Calculated properties

Task: estimate the DFT-r2SCAN result for the TaPd₃/GaN(0001̄) contact.
Answer: interface energy per unit area 0.97 J m-2

Q: What does DFT-r2SCAN give for LaSi2 on BP(110)?
A: The interface energy per unit area is 0.98 J m-2.

Task: estimate the DFT-r2SCAN result for the Hf₂Si/Si(111) contact, with segregated As.
Answer: interface energy per unit area 0.84 J m-2

Q: What does DFT-r2SCAN give for the Zn/BAs(110) contact?
A: The interface energy per unit area is 1.01 J m-2.

Q: What does DFT-r2SCAN give for TiCu2Al on AlN(000-1)?
A: The interface energy per unit area is 2.31 J m-2.

Q: What does DFT-r2SCAN give for the W₅Si₃/Si(111) contact, with segregated P?
A: The interface energy per unit area is 1.11 J m-2.

Q: What does DFT-r2SCAN give for the VSi₂/3C-SiC(100) contact?
A: The interface energy per unit area is 2.93 J m-2.

Task: estimate the DFT-r2SCAN result for TiB2 on α-Ga2O3(0001).
Answer: interface energy per unit area -1.69 J m-2